Calculated properties

r²SCAN+rVV10 predicts that (1-ethyl-1,4-cyclohexadiene)(ethylbenzene)ruthenium adsorbed on clean Cu(111) (1.48 nm² of surface per supercell) has a nearest-neighbor distance from the molecule's H to surface Cu of 1.99 Å and a q$_{Bader}$ of the adsorbed molecule of 0.04 e.